| Crystal | Space group | Method | Result |
|---|---|---|---|
| AlCdON | Pmc21 | r2SCAN | density 5.42 g/cm³; energy above competing phases 286 meV/atom; cohesive energy 4.44 eV/atom |
| In2SbAs | I-42d | r²SCAN+rVV10 | density 5.66 g/cm³; energy above competing phases 9 meV/atom; cohesive energy 3.06 eV/atom |
| CuSrN | Pnma | r²SCAN+rVV10 | density 5.22 g/cm³; energy above competing phases -38 meV/atom; cohesive energy 4.20 eV/atom |
| GaLa2Si | P21/m | r2SCAN | density 5.78 g/cm³; energy above competing phases -16 meV/atom; cohesive energy 4.63 eV/atom; states at Fermi level 0.46 per eV per atom |